{"compound": "monoclinic HfO2", "space_group": "P21/c", "system": "S on O's site next to S on O's site, charge +2, on the O site with 3 Hf at 2.04 to 2.14 Å, atom: S with 1 S at 2.07 Å, 4 Hf at 2.42 to 3.21 Å and 2 O at 2.63 to 2.67 Å, part of the defect", "method": "HSE06 ΔSCF on r2SCAN geometries", "remark": "such values missed their lab check, which had only other elements", "S 2p core-level binding energy shift relative to substitutional S on the O site in charge state 0 [eV]": 2.76}
{"compound": "germanium", "system": "(S_Ge + Sn_Ge) complex, at the measured lattice, charge +2, atom: S with 3 Ge at 2.49 to 2.50 Å and 1 Sn at 2.65 Å, part of the defect", "method": "r2SCAN ΔSCF", "remark": "such values missed their lab check, which had only other elements; one k-point can split like atoms by about 0.3 eV; less sure, as charge may have moved towards the hole", "S 2p core-level binding energy shift relative to substitutional S on the Ge site in charge state 0 [eV]": 1.12, "final-state screening term in ΔE_B(S 2p) relative to S_Ge(q = 0) [eV]": -0.12}
{"compound": "2H-molybdenum disulphide", "system": "(Nb_Mo + P_S) complex, 2H polytype, at the measured lattice, charge 0, atom: S with 2 Mo at 2.40 Å and 1 Nb at 2.45 Å, 2.5 Å from the defect", "method": "r2SCAN ΔSCF", "remark": "such values missed their lab check, which had only other elements", "S 2p core-level binding energy shift from the defect-free crystal [eV]": -0.52, "initial-state term of ΔE_B(S 2p) (defective minus perfect crystal) [eV]": -0.52, "final-state contribution to the S 2p core-level shift relative to the perfect crystal [eV]": 0.00}